According to PBEsol, Ge diffusion along the Σ7 (21-30)[0001] symmetric tilt grain boundary in hcp Ru (remark: the same calculation in r2SCAN missed its lab check) has a segregation energy referenced to the solute's lowest-energy site in bulk Ru (negative values favor segregation) of -1.27 eV.